Calculations on thermal ALD of NiAl on Al/Ni-terminated NiAl(110) from NiCp(NO), then Al(N(CH3)2)3, then H2 (doses: 10 Pa for 2 s then 100 Pa for 10 s then 100 Pa for 10 s, with 5 s purges) with a mean-field microkinetic model on r²SCAN+rVV10//rev-vdW-DF2 (worse than guessing on published processes) (remark: this model missed its lab check; the model has no sink for the precursor's carbon, so any that stays limits growth; saturation is unsure, as dense layers rebuild the surface; no growth of NiAl, with solid Al2O3 favoured; that may be false, as this functional puts deposition too far uphill) yield a net Al growth per cycle (400 °C) of 0.026 atoms/nm² and a net Ni growth per cycle (400 °C) of 0.021 atoms/nm².

With a mean-field microkinetic model on optB88-vdW//rev-vdW-DF2 (worse than guessing on published processes), we obtain for the Ni2Al3 film grown by thermal ALD from sequential Ni(CO)4 and Al(CH3)3 exposures, in that order, on Al-terminated Ni2Al3(10-11) (doses: 10 Pa for 2 s then 100 Pa for 10 s, with 5 s purges) (remark: this model missed its lab check; growth from the precursor alone may be false; the model has no sink for the precursor's carbon, so any that stays limits growth; saturation is unsure, as dense layers rebuild the surface; no growth of Ni2Al3, with solid C favoured; that may be false, as this functional puts deposition too far uphill) a net Al growth per cycle (100 °C) of 0.00 atoms/nm², a net Ni growth per cycle (100 °C) of 0.022 atoms/nm², a net Al growth per cycle (200 °C) of 0.00 atoms/nm² and a net Ni growth per cycle (200 °C) of 0.00 atoms/nm².